Simulation summary

1. initially adsorbate-free Al(110) slab with O added at an areal density of 1.1 nm⁻², recoil ejection of AlO from the surface, kick along the outward normal to the group AlO as a whole with ligands that it shared with its neighbours, which has 6 Al-Al and 2 O-Al bonds to the surface and whose Al lies 0.43 Å below the highest atom, 0.90 nm² cell at 0 K: r2SCAN average Al–Al bond distance to the substrate before the kick 2.75 Å, mean length of its O-Al bonds to the surface before the kick 1.86 Å, intragroup Al-O bond length before the kick 1.82 Å, Q_Bader(group) before recoil -1.16 e, Bader partial charge on the recoil aluminum atom before it is kicked 0.61 e, mean partial charge from Bader analysis on the aluminum attached to it before momentum transfer 0.21 e